crystal & symmetry & system & method & remark & result \\
\hline
adsorbate-free RuAl(110) & - & ordered monolayer of the carboxylic acid C5H10O2 (R-COOH → RCOO* + ½ H2, R = butyl), molecular coverage 3.19 nm⁻², 2 per periodic cell & optB88-vdW on rev-vdW-DF2 geometries & this kind of calculation missed its lab check; r2SCAN+rVV10's magnetism here may be an artefact; such changes were mostly too negative; noisy by about 0.05 eV & work function shift relative to the uncoated surface -1.13 eV \\
(111)-oriented aluminum with 14.5 × 10¹⁴ oxygen atoms/cm² added to its bare surface & - & recoil ejection of O from the surface, 11.43 eV O recoil perpendicular to and away from the surface, outermost site, 3 O–Al surface bonds, cell area 0.83 nm², 0 K, one run & r2SCAN molecular dynamics & - & ΔPE at 56.41 fs 9.19 eV \\
α-Al2O3 & R-3c & Ag on Al's site, charge -1, spin 1/2, about C1 symmetry, nucleus: O with 3 Al at 1.81 to 1.95 Å and 1 Ag at 2.02 Å, 2.02 Å from the atom with the most spin & r2SCAN on HSE06 geometries & - & integrated spin magnetization in the atom's Voronoi volume 0.155 electrons \\
amorphous Ga-Zn oxide (Ga:Zn = 2:1) & - & O atom (bonded to 1 Ga and 2 Zn; 3.25 Å from the defect) at an O vacancy with one H 2.8 Å away (charge -1; as H on metal; the missing O was bonded to 2 Ga and 1 Zn; the metals nearest to the vacant site are Ga at 1.5 Å, Ga at 1.5 Å, Zn at 2.6 Å, Ga at 3.5 Å and Zn at 3.5 Å) & HSE06 on r2SCAN geometries & such values missed their lab check; a learned potential made the glass; metals trap two of the electrons & NQCC C_Q for ¹⁷O 5.64 MHz \\
rock-salt lead monoselenide & Fm$\bar{3}$m, #225 & cadmium atom occupying a lead lattice site ($\mathrm{Cd_{Pb}}$) & r2SCAN+rVV10 with HSE06 band edges & this method missed its lab check & only stable charge state 0.00 e \\
GaN (gallium mononitride) & - & vacancy–boron defect pair ($\mathrm{Va_{N}}$–$\mathrm{B_{Ga}}$), total spin moment of 1 μB in the +2 charge state and 0 μB in the +1 charge state, with a metastable structure in the +1 charge state & HSE06 hybrid DFT & one charge is never the lowest (negative U); such energies were too low in their lab check & classical (Franck-Condon) emission energy for radiative electron capture at charge +2 1.49 eV; E$_{opt}$ (vertical), hole photoionization to the valence band from charge +2 1.72 eV \\
non-crystalline In-Zn oxide of metal composition In:Zn = 1:3 & - & Zn atom (bonded to 4 O; 2.51 Å from the defect) at interstitial H (charge +1; as a hydroxyl; nearest metals Zn at 2.3 Å, Zn at 2.4 Å, Zn at 2.5 Å, Zn at 2.8 Å and In at 3.3 Å) & r2SCAN meta-GGA & not checked against measurements; a learned potential made the glass; includes a lasting rearrangement of the glass; without the cell's charged background, about 0.2 eV higher per unit of positive charge; with the core hole its sign may differ & initial-state zinc 1s core-electron binding energy minus its mean value in the film without defects -0.54 eV; initial-state Zn 1s core-level binding energy shift relative to the same atom in the defect-free structure 0.02 eV \\
wurtzite AlN & P63mc & Y on Al's site next to a vacancy of N, charge 0, spin 1/2, about Cs symmetry & HSE06 hybrid DFT & - & net unpaired spin on all aluminum atoms combined 0.51 electrons; net unpaired spin on all nitrogen atoms combined 0.24 electrons; net unpaired spin on all yttrium atoms combined 0.25 electrons \\
cubic yttrium sesquioxide & Ia$\bar{3}$, #206 & iron atom occupying an yttrium lattice site ($\mathrm{Fe_{Y}}$), charge -2, spin 3/2, on the Y site with 6 O at a mean 2.28 Å, about C1 symmetry, nucleus: O with 4 Y at 2.22 to 2.29 Å, 3.72 Å from the atom with the most spin & DD-PBE0 on HSE06 geometries & - & isotropic hyperfine parameter a for ¹⁷O 3.90 MHz; anisotropic ¹⁷O hyperfine coupling constant b (A∥ = a + 2b) 0.72 MHz; integrated spin magnetization in the atom's Voronoi volume -0.047 electrons \\
W-site Nb next to a S-site P in an unsupported 2H-WS$_2$ monolayer & - & - & rev-vdW-DF2 & not checked against measurements & E$_{bind}$ (neutral pair from neutral constituents, positive means attraction) 0.02 eV \\
amorphous-phase InGaZnO$_4$ & - & Zn atom (neighbours O at 1.94, 2.00 and 2.00 Å; H at 1.61 Å; nearest metal Ga at 2.81 Å; 1.61 Å from the defect) at an O vacancy with one H 2.2 Å away (charge -1; as H on metal; the missing O was bonded to 1 In, 1 Ga and 1 Zn; the metals nearest to the vacant site are In at 1.6 Å, Ga at 1.7 Å, Zn at 2.5 Å, Zn at 2.7 Å and Ga at 3.7 Å) & r2SCAN meta-GGA & such values missed their lab check; a learned potential made the glass; metals trap two of the electrons, and in HSE06 such forms are almost never as stable as charge +1 & ⁶⁷Zn quadrupolar coupling constant C_Q 17.5 MHz; asymmetry parameter of the nuclear quadrupole interaction 0.69 \\
Si0.5Ge0.5(100)-(2×1), with one Cl on each dimer atom & - & etch step (*Si)2(*SiCl)GeCl + HCl(g) → (*Si)(*SiCl)GeCl2 + *SiH (HCl breaking the Ge-Si back bond), at the Ge that starts bonded to Cl at 2.16, Si at 2.40, Si at 2.41 and Si at 2.46 Å, whose 2.41 Å bond breaks, 1.22 nm² cell & transition-state theory on RPBE//r2SCAN+rVV10 & r2SCAN+rVV10 missed its lab check on barriers; a lower path may exist; one random arrangement of the alloy & base-10 logarithm of the reaction rate in s⁻¹ per unoccupied site, starting from the gaseous reactant at 1 Torr and 25 °C -37.1; base-10 logarithm of the reaction rate in s⁻¹ per unoccupied site, starting from the gaseous reactant at 1 Torr and 250 °C -19.9; base-10 logarithm of the reaction rate in s⁻¹ per unoccupied site, starting from the gaseous reactant at 1 Torr and 600 °C -10.6 \\
4H-SiC & P63mc & S on C's site next to a vacancy of C, 4H polytype, charge +1, spin 1/2, on the hexagonal site of C and the quasi-cubic site of C, about Cs symmetry, nucleus: C with 4 Si at 1.85 to 1.89 Å, 1.89 Å from the atom with the most spin, mean of 2 alike & PBEsol on HSE06 geometries & - & ¹³C Fermi contact term a 5.34 MHz; ¹³C anisotropic hyperfine parameter b (A∥ = a + 2b) 1.89 MHz; integrated spin magnetization in the atom's Voronoi volume 0.018 electrons \\
rutile tin(IV) oxide & P4$_2$/mnm, #136 & calcium atom occupying a tin lattice site ($\mathrm{Ca_{Sn}}$), charge +1, spin 3/2, about Cs symmetry, nucleus: Sn with 6 O at 2.00 to 2.13 Å, 2.13 Å from the atom with the most spin & r2SCAN on HSE06 geometries & the ground state is unsure & integrated spin magnetization in the atom's Voronoi volume -0.007 electrons \\
aqueous-phase Ge(SiH$_3$)$_3$-OH & - & starting structure, before any attack on the bond at the dash & ωB97M-V/SMD//B3LYP-D4 & - & WBI(Ge–O_leaving) 0.73; central Ge atomic charge (IAO) 0.33 e; leaving-oxygen IAO charge -0.89 e; energy of the highest occupied molecular orbital -9.252 eV; E$_{LUMO}$ (possibly a diffuse state) 0.746 eV \\
ZnO(10$\bar{1}$0) (wurtzite), fluorinated, 11.9 F per square nanometre & - & surface Zn atom (bonded to O and 2 F, and to F of the adsorbate; 0.8 Å below the adsorbate-free surface's top heavy atom) beside reacted F2 (split into 2 × F (on Zn)), 0.75 nm⁻² coverage & r2SCAN on r2SCAN+rVV10 geometries & the surface is metastable, as it has a lower form; other products may be lower & Bader charge on Zn in the ground state 1.44 e; Zn Bader charge (core-hole state, incl. hole charge) 2.06 e \\
Si(100)-(2×1):Cl (one Cl per dimer atom) after exchange of 6.8 Cl per nm² for F & - & one impact of a neutral 25 eV Ar atom, at the instant of maximum force on the projectile, normal incidence onto a 0 K slab, aimed 0.1 Å from the highest Si, flight line 0.59 Å from F (1.5 Å above the top) and 0.10 Å from Si (at the top) & RPBE on r2SCAN geometries & not checked against measurements; one trajectory, not a mean & potential energy V (zero for the slab at rest with the projectile far away) 8.77 eV \\
edge-site SiH(OH)-Si bond of a Si10 cluster model of H-terminated Si(100), oxidized in water by a CH3CO3H + HF mixture & - & 1 mol dm⁻³ preassociated etchant, 3 further water molecules treated explicitly, oxidation in more than one elementary step & ωB97M-V/SMD//B3LYP-D4 & this method missed its lab check & Δ‡G at 25 °C (greatest increase from the reactants or any preceding local minimum) 72.4 kJ mol⁻¹; log10 of the pseudo-first-order Eyring rate constant per bond in s⁻¹ at 25 °C and 1 mol/L preassociated etchant 0.1 \\
lithium solute at the Σ9 (114)[1$\bar{1}$0] coincidence-site-lattice symmetric tilt boundary in bcc molybdenum & - & solute on the Mo site 1.9 Å away from the interface plane, boundary area of 0.84 nm² per solute atom & r2SCAN meta-GGA & this method missed its lab check & segregation energy relative to a substitutional site in bulk Mo (negative = favorable segregation) -0.22 eV \\
hexagonal Zr (zirconium) & P6$_3$/mmc, #194 & $\mathrm{Be_{i}}$ diffusion & r2SCAN meta-GGA & - & transition-state beryllium magnetic moment 0 Bohr magnetons; V$_{rel}$ (saddle point) 9.6 Å^3; closest Be-Zr contact in the saddle-point configuration 2.41 angstrom \\
[Zr(C$_6$H$_8$N$_3$O$_2$)(OH)$_3$] in water & - & distorted octahedral, singlet, ligand bound by 1 amine N, 1 carboxyl O and 1 ring N, protonated at ring N; ligand, in any protonation state: L-histidinate & B3LYP-D4/C-PCM with no outer waters & - & highest normal-mode frequency (harmonic) 3853 cm^-1 \\
layered hexagonal (held flat) AlN with Zr on 6.25% of the cation sites and compensating vacancies on 2.08% of the cation sites & - & clamped to the wurtzite phase's (0001) plane at +3% biaxial strain, one quasi-random Al44Zr3N48 cell & r2SCAN+rVV10 & not checked against measurements & unit-cell parameter a 3.243 angstrom; lattice constant c 4.287 angstrom \\
hexagonal Ti$_5$Si$_3$ (pentatitanium trisilicide) & P6$_3$/mcm, #193 & antimony atom occupying a silicon lattice site ($\mathrm{Sb_{Si}}$) & PBEsol on r2SCAN geometries & not checked against measurements & defect formation energy of dissolved Sb, chemical potentials fixed by bulk Sb and bulk Si 0.96 eV \\
amorphous Ga2O3 & - & nearest metal to an H on metal at interstitial H (charge -1) & LAK ΔSCF on r2SCAN geometries & not checked against measurements; a learned potential made the glass; some sites aren't minima in HSE06; some sites include a lasting rearrangement of the glass; most sites probably have a lower form & site-to-site variation (1σ) in the Ga 2p core-level shift across the 33 sites where the atom in question is Ga 0.24 eV \\